First-principles data

HSE06 with spin–orbit coupling run on monoclinic AgOCN (silver isocyanate) (space group No. 11), hole transport finished: highest power factor over relaxation time (300 K) = 14 ×10¹⁰ W/(m K² s), highest power factor over relaxation time (600 K) = 32 ×10¹⁰ W/(m K² s), highest power factor over relaxation time (900 K) = 46 ×10¹⁰ W/(m K² s)
DFT (r2SCAN) run on orthorhombic LiSiB₆ (space group No. 64) finished: mean phonon frequency (Li) = 329 cm-1, mean phonon frequency (Si) = 415 cm-1, mean phonon frequency (B) = 689 cm-1
DFT (r2SCAN) run on monoclinic In₃Cu₃O₈ (space group No. 14), 600 K finished: frequency below which heat is carried in 100 nm grains (50%) = 64 cm-1, frequency below which heat is carried in 100 nm grains (90%) = 178 cm-1
r²SCAN+rVV10 run on tetragonal Mg₄TeSe₂S (space group No. 115) (remark: without LO-TO splitting) finished: top optical phonon = 345 cm⁻¹
r²SCAN with spin–orbit coupling run on AlB2-type magnesium diboride (space group No. 191) (remark: The undoped crystal's own electrons and holes change the coefficient by 10 μV/K or more up to 10²¹ per cm³ at 300 K, up to 10²¹ at 600 K and up to 10²¹ at 900 K, and the second set's often at heavier doping and lower temperature too. Those values hang on the overlap, and on giving electrons and holes the same relaxation time. r2SCAN can close a real gap. HSE06 gives these bands no gap) finished: undoped Seebeck coefficient (a, 300 K) = 3 μV/K, undoped Seebeck coefficient (a, 600 K) = 6 μV/K, undoped Seebeck coefficient (a, 900 K) = 9 μV/K, undoped Seebeck coefficient (c, 300 K) = 2 μV/K, undoped Seebeck coefficient (c, 600 K) = 3 μV/K, undoped Seebeck coefficient (c, 900 K) = 5 μV/K
DFT (r2SCAN) run on tetragonal Ni₂WC₈N₈ (space group No. 140) finished: electron Frohlich coupling = 0.282, electron polaron binding = 19 meV, electron polaron mass = 2.4 m_e, hole Frohlich coupling = 0.237, hole polaron binding = 16 meV, hole polaron mass = 1.6 m_e
r²SCAN+U run on cubic perovskite potassium trifluoronickelate, 300 K finished: frequency below which heat is carried (50%) = 101 cm-1, frequency below which heat is carried (90%) = 253 cm-1
r²SCAN+rVV10 run on Bi4GeTe7 (space group P-3m1) finished: mean on site force constant (Bi) = 73 N/m, mean on site force constant (Ge) = 35 N/m, mean on site force constant (Te) = 68 N/m
DFT (r2SCAN) run on orthorhombic Ba₃Li₄As₄ (space group No. 71), 300 K finished: cubic forces at classical thermal displacements percent of harmonic = 21, four phonon percent of heat carrying phonons scattering = 11, tunnelling percent of conductivity = 7
hybrid DFT (HSE06) run on Bi14O16(SeO4)5 (space group C2), electrons finished: Seebeck coefficient at 900 K (doping 1e+18 per cm³) = -613 μV/K, Seebeck coefficient at 900 K (doping 1e+19 per cm³) = -415 μV/K, Seebeck coefficient at 900 K (doping 1e+20 per cm³) = -221 μV/K, Seebeck coefficient at 900 K (doping 1e+21 per cm³) = -53 μV/K
r²SCAN+U and HSE06 run on V3O5F (space group Pmn21) finished: largest shear thickness coupling k2 = 6.2 %, largest clamped film e31f = 0.87 C/m², largest harvesting figure = 3.7 GPa
r²SCAN and r²SCAN+rVV10 run on ZnGa2Te2Se2 (space group P1) (remark: signs depend on the cell's orientation) finished: ions' part of the Pockels coefficient (r63) = 0.10 pm/V, ions' part of the Pockels coefficient (r52) = 0.23 pm/V, ions' part of the Pockels coefficient (r41) = 0.28 pm/V, ions' part of the Pockels coefficient (r43) = 0.36 pm/V, ions' part of the Pockels coefficient (r32) = 0.17 pm/V, ions' part of the Pockels coefficient (r22) = 0.33 pm/V
DFT (r2SCAN) run on monoclinic zinc metasilicate pyroxene finished: electronic permittivity = 3.05, ionic permittivity = 5.17, refractive index = 1.75, birefringence = 0.050, reflectance below the gap = 0.074, electronic polarisability = 5.38 Å³ per formula unit [lab value: ZnSiO3 (amorphous): refractive index 1.65 (at 589 nm)]
DFT (r2SCAN) run on tetragonal CdBeSi₂As₄ (space group No. 82) finished: elastic constant (C16) = 0.9 GPa
hybrid DFT (HSE06) run on monoclinic FeZnCa₂Si₄O₁₂ (space group No. 5) finished: electronic permittivity = 2.97, refractive index = 1.72, birefringence = 0.032, reflectance below the gap = 0.071, electronic polarisability = 21.2 Å³ per formula unit
HSE06 with spin–orbit coupling run on monoclinic Al₃ScN₄ (space group No. 8), hole transport finished: Seebeck coefficient at 600 K (doping 1e+18 per cm³) = 838 μV/K, Seebeck coefficient at 600 K (doping 1e+19 per cm³) = 640 μV/K, Seebeck coefficient at 600 K (doping 1e+20 per cm³) = 441 μV/K, Seebeck coefficient at 600 K (doping 1e+21 per cm³) = 244 μV/K
DFT (r2SCAN) run on tetragonal RuBaP (space group No. 129) finished: resistivity at 300 K (a) = 39 μΩ cm, resistivity at 300 K (c) = 72 μΩ cm
DFT (r2SCAN) run on Ag3P11 (space group Cm) finished: highest polar longitudinal frequency = 482 cm-1
r²SCAN with spin–orbit coupling run on tetragonal VO(PO₄) (vanadium oxyphosphate) (space group No. 85), hole transport (remark: The holes are so heavy that they may hop rather than move in bands, which the calculation assumes) finished: Seebeck coefficient at 300 K (doping 1e+18 per cm³) = 852 μV/K, Seebeck coefficient at 300 K (doping 1e+19 per cm³) = 653 μV/K, Seebeck coefficient at 300 K (doping 1e+20 per cm³) = 455 μV/K, Seebeck coefficient at 300 K (doping 1e+21 per cm³) = 256 μV/K
r²SCAN with spin–orbit coupling run on monoclinic Ti₃Sr₂O₈ (space group No. 12), hole transport finished: Seebeck coefficient at 900 K (doping 1e+18 per cm³) = 840 μV/K, Seebeck coefficient at 900 K (doping 1e+19 per cm³) = 642 μV/K, Seebeck coefficient at 900 K (doping 1e+20 per cm³) = 444 μV/K, Seebeck coefficient at 900 K (doping 1e+21 per cm³) = 250 μV/K
DFT (r2SCAN) run on ZnIn2SnO6 (space group R3), at 300 K finished: lattice thermal conductivity (a) = 7.1 W/(m K), lattice thermal conductivity (b) = 7.1 W/(m K), lattice thermal conductivity (c) = 6.8 W/(m K)
r²SCAN with spin–orbit coupling run on orthorhombic lanthanum gallium oxide (space group No. 62), electrons in the conduction band finished: Seebeck coefficient at 600 K (doping 1e+18 per cm³) = -488 μV/K, Seebeck coefficient at 600 K (doping 1e+19 per cm³) = -293 μV/K, Seebeck coefficient at 600 K (doping 1e+20 per cm³) = -120 μV/K
HSE06 with spin–orbit coupling run on monoclinic SnBiAgS₃ (space group No. 11), hole transport finished: highest power factor over relaxation time (300 K) = 8.3 ×10¹⁰ W/(m K² s), highest power factor over relaxation time (600 K) = 22 ×10¹⁰ W/(m K² s), highest power factor over relaxation time (900 K) = 33 ×10¹⁰ W/(m K² s)
r²SCAN and r²SCAN+rVV10 run on monoclinic ZnTl₂I₄ (space group No. 4) (remark: signs depend on the cell's orientation) finished: Pockels coefficient (r22) = 8.21 pm/V, Pockels coefficient (r32) = -7.10 pm/V, Pockels coefficient (r43) = -3.93 pm/V, Pockels coefficient (r12) = -3.58 pm/V, Pockels coefficient (r61) = -2.55 pm/V, Pockels coefficient (r52) = 0.75 pm/V
DFT (r2SCAN) run on tetragonal Ga₂BiS₄ (space group No. 126) finished: mean phonon frequency (Bi) = 75 cm-1, mean phonon frequency (Ga) = 180 cm-1, mean phonon frequency (S) = 248 cm-1
DFT (r2SCAN) run on double perovskite Ba₂NaIO₆, 600 K finished: cubic forces at classical thermal displacements percent of harmonic = 20, four phonon percent of heat carrying phonons scattering = 37, tunnelling percent of conductivity = 15
r²SCAN+rVV10 run on InNbF5 (space group Imma) (remark: has imaginary modes) finished: most imaginary phonon frequency = -114 cm-1, highest phonon frequency = 651 cm-1, highest longitudinal phonon frequency at gamma = 651 cm-1
r²SCAN+rVV10 run on monoclinic O₂SnF₅ (space group No. 5) finished: volume = 13.5 Å³ per atom
hybrid DFT (HSE06) run on triclinic BaMoB₂O₆ (space group No. 2) finished: electronic permittivity = 3.50, refractive index = 1.87, birefringence = 0.228, reflectance below the gap = 0.092, electronic polarisability = 13.8 Å³ per formula unit
DFT (r2SCAN) run on monoclinic Nb₂TeO₈ (space group No. 12) finished: strongest infrared line = 744 cm-1, strongest infrared line's intensity = 3746 km/mol, total infrared intensity = 14379 km/mol, highest polar longitudinal frequency = 952 cm-1
r²SCAN+U run on rhombohedral WTaCa₂O₆ (space group No. 146), 300 K finished: frequency below which heat is carried in 100 nm grains (50%) = 75 cm-1, frequency below which heat is carried in 100 nm grains (90%) = 352 cm-1
hybrid DFT (HSE06) run on trigonal ZrBiSbO₆ (space group No. 163) finished: electronic permittivity = 4.57, refractive index = 2.14, birefringence = 0.077, reflectance below the gap = 0.131, electronic polarisability = 16.3 Å³ per formula unit